DFT results

PBEsol gives tantalum chromium carbide (Ta₂CrC₃) (P3̄m1, no. 164) a density of states within about 0.2 eV of the Fermi level of 0.394 states/eV per atom, a spin polarisation near the Fermi level of 21.84 % and a largest spin moment on one atom of 1.737 μB.
r2SCAN gives Ge₄Si₃C (Cm, no. 8) ((001) plane strained biaxially by -3.6%, remaining dimensions unchanged) a density of states within about 0.2 eV of the Fermi level of 0.079 states/eV per atom and a mean in-plane stress, positive in tension of -9.656 GPa.
RPBE gives MoGeSi (I4mm, no. 107) (remark: doubtful: the average over energy may be far from the value at the Fermi level itself, and can even change the other way) a density of states within about 0.2 eV of the Fermi level of 0.152 states/eV per atom.
PBEsol predicts that niobium vanadium nitride (Nb₃VN₄) (P6̄m2, no. 187) has a density of states within about 0.2 eV of the Fermi level of 0.152 states/eV per atom.
PBEsol predicts that TiHf2C2N (I4mm) (-4.5% uniaxial strain along [110], other dimensions held) has a density of states within about 0.2 eV of the Fermi level of 0.230 states/eV per atom, an energy relative to the unstrained cell of 50.13 meV/atom and a uniaxial stress, positive in tension of -34.18 GPa.
LDA predicts that HgI (Pm-3m) has a density of states within about 0.2 eV of the Fermi level of 0.331 states/eV per atom and a mean Fermi velocity of 8.618 10⁵ m/s.
LDA gives PbZnSe2 (R-3m) a density of states within about 0.2 eV of the Fermi level of 0.072 states/eV per atom, a shear modulus (Hill average) of 27.55 GPa, a Young's modulus (Hill average) of 73.29 GPa, an elastic constant C11 of 101.9 GPa, an elastic constant C12 of 56.74 GPa and an elastic constant C13 of 54.98 GPa.
PBEsol predicts that A15 Cr₃Ge (biaxially strained by -1% in the (001) plane) has a density of states within about 0.2 eV of the Fermi level of 0.771 states/eV per atom.